DFT results

DFT-PBEsol predicts that ZnSb2 (space group Pna21) has a volume of 30.5 Å3/atom.